According to RPBE at r2SCAN's lattice, a F interstitial neighboring a Pt substitutional in silicon (charge 0, C1 but nearly Cs symmetry, local vibrational mode: the only one, mainly a stretch of Si-F) has a harmonic wavenumber for a supercell of 64 lattice sites with single-k-point sampling of 554 cm-1. At the r2SCAN+rVV10 level, the band of the umbrella of CH3 bonded to Ga (2 modes per cell) at the reacting site after the step O-H* + GaMe3 → O-GaMe2* + CH4 on hydroxylated (101) face of α-cristobalite SiO$_2$ with 4.9 OH nm⁻² present as single silanols (simulation cell of 1.6 nm²) (remark: such values missed their lab check in r2SCAN+rVV10; the product may have lower forms) shows an ω$_{harm}$ (intensity-weighted mean) of 1229 cm-1 and a harmonic band position after H → D exchange of 957 cm-1.